compound  space group  case  method  upper cut-off frequency enclosing 50% of the integrated spectral thermal conductivity κ(ω) for 100 nm grains [cm⁻¹]  upper cut-off frequency enclosing 90% of the integrated spectral thermal conductivity κ(ω) for 100 nm grains [cm⁻¹]
SnSc2MgO6  R3, No. 146  for T = 300 K  DFT-r2SCAN  98  261
La6IrO12  R-3  at 600 K  DFT-r2SCAN  54  156
V3Ca5O13  P6_3/m, No. 176  for T = 300 K  DFT-r2SCAN  66  254
Ba6Y2W3O18  R-3m  at 300 K  DFT-r2SCAN  74  307
MgRh2IrO6  R3  at 300 K  DFT-r2SCAN  99  187
NiSiO3  C2/c  at 300 K  r2SCAN+U  109  329
La2CoCrO6  R-3  at 300 K  r2SCAN+U  104  353
WO3  P2_12_12_1, No. 19  for T = 300 K  DFT-r2SCAN  92  302
CrScLa2S6  P2_1/c, No. 14  for T = 300 K  DFT-r2SCAN  55  226
Lu2CAt2  P-3m1  at 300 K  r2SCAN+rVV10  56  111
Ba2AlSbSe5  Cmc21  at 300 K  r2SCAN+rVV10  42  199
spinel CdEr2S4  -  for T = 600 K  DFT-r2SCAN  41  110
AlSc3O6  R-3, No. 148  for T = 300 K  DFT-r2SCAN  137  283
GaAlB2O6  R-3, No. 148  for T = 300 K  DFT-r2SCAN  160  387
ScSeS  C2/m  at 600 K  DFT-r2SCAN  69  189
AlFeCu2O4  P-3m1, No. 164  for T = 600 K  r2SCAN+U  141  383